Computed values

Within r²SCAN, Fe3Rh2Ga (P4/mmm) is found to have a shear modulus of 90 GPa and a Young's modulus of 235 GPa.
Ta5Nb3O20 (C2/m) was studied in r²SCAN, where its shear modulus equals 75 GPa and its Young's modulus equals 196 GPa.
Within derived from HSE06, and from the study of self-trapping (r2SCAN+rVV10, with the carrier's self-interaction removed), with any spin-orbit correction, K4NaInS4 (I222, No. 23) is found to have a calculated band gap, with any spin-orbit shift, less the depth of the self-trapped hole's level of 2.15 eV.
Within r2SCANh, AgPH2S (P2) is found to have a net moment of 0.00 μB per atom.
Zn3SbTe2 (Cc) was studied in r2SCAN+rVV10, where its net moment equals 0.00 μB per atom.
Within r²SCAN, the (30-32) FeNiP surface (P-62m, No. 189) is found to have a surface energy of 1.47 J/m².
The (013) surface of NbCoP (Pnma) was studied in r²SCAN, where its surface energy equals 2.24 J/m².
The (14-1) surface of Sc5AsS6 (P-1) was studied in r²SCAN, where its surface energy equals 0.59 J/m².